1. Ag-[B]FER (4 Ge): PBE-D3 Eb(CO) 113 kJ mol⁻¹, Eb(CO2) 46.9 kJ mol⁻¹, ρ 2.41 g/cm³, pore limiting diameter 3.2 angstrom